{"compound": "bare Co(0001)", "system": "surface Co atom (bonded to H and 9 Co; level with the adsorbate-free surface's top heavy atom; one of 2 alike) beside the adsorbed product of the step GeH4 → GeH3* + H*, coverage 1.19 per nm²", "method": "r²SCAN ΔSCF on r²SCAN+rVV10 geometries", "remark": "its lab check passed, but had no case like this; its calibration, in a metal, may not carry over; the product may have lower forms; about the mean of a spin-split line", "Co 2p3/2 BE (vs. EF, one-point calibration to experiment) [eV]": 778.35}